Within RPBE//r2SCAN+rVV10, the reaction O-GaMe2* + tBuOH → O-GaMe(OtBu)* + CH4 (co-reactant's ligand exchange; following O-H* + GaMe3 → O-GaMe2* + CH4; the grafted Ga is bonded to one O and one OH of the surface) on (101)-oriented alpha-cristobalite SiO₂ with a silanol number of 4.9 OH/nm2 (all single silanols) (1.63 nm² cell) (remark: not checked against measurements) is found to have a reactant adsorption energy (negative if bound) of -0.22 eV, an E(separated products) − E(separated reactants) of -0.59 eV, a reaction energy ΔE at the best site sampled, with reactants and products at infinite separation of -0.78 eV, a reaction energy ΔE from non-interacting reactants to adsorbed products, desorption not included of -0.41 eV and a volatile by-product desorption energy of -0.18 eV.
The etch step (*Si)(*SiH)2Si(NH2) + HCl(g) → (*Si)(*SiH)SiCl(NH2) + *SiH2 (HCl breaking the Si-Si chain bond) on Si(110), with one H on each top Si atom (1.25 nm² cell) was studied in rev-vdW-DF2//r2SCAN+rVV10 (remark: not checked against measurements), where its reactant adsorption energy (negative if bound) equals -0.42 eV, its product energy minus the sum of the isolated reactant energies equals 0.77 eV and its energy of reaction from isolated reactants to product at the most favorable site sampled equals 0.50 eV.